Compound	Space group	Theory	Calculated band gap [eV]
hexagonal Au3Al	P-6m2, #187	HSE06	0.00
orthorhombic PdGeTe	Pmn2_1, #31	r2SCAN	0.00